Simulation summary

When a Hf dopant on a Zr site next to a Cl dopant on an O site in monoclinic ZrO2 in P21/c, No. 14 (charge 0, spin 1/2, on the O site with 3 Zr at a mean 2.09 Å, about C1 symmetry, nucleus: Zr with 6 O at 2.10 to 2.27 Å and 1 Cl at 2.44 Å, with the most spin) is calculated with r²SCAN on HSE06 geometries (remark: hardly checked against measurements for such a metal; much of the isotropic part may be the PAW potential's error; the isotropic part is numerically unsure by about 3 MHz; the orbital term is left out, and may be large; the isotropic part lacks core polarization; in a test radical the isotropic part was over 25% off the all-electron value), the ⁹¹Zr isotropic hyperfine coupling constant is 48.8 MHz.
We ran r²SCAN on HSE06 geometries on an interstitial H atom next to a Sc dopant on a Hf site in ordered Hf0.5Zr0.5O2 in Pc, No. 7 (polar orthorhombic phase, Hf and Zr in alternate (001) planes, charge -1, spin 1/2, about C1 symmetry, nucleus: Zr with 7 O at 2.06 to 2.30 Å, with the most spin) (remark: hardly checked against measurements for such a metal; this charge is never the stable one; much of the isotropic part may be the PAW potential's error; the isotropic part is numerically unsure by about 3 MHz; the orbital term is left out, and may be large; the isotropic part lacks core polarization; in a test radical the isotropic part was over 25% off the all-electron value) and found that its ⁹¹Zr isotropic hyperfine coupling constant is 31.9 MHz.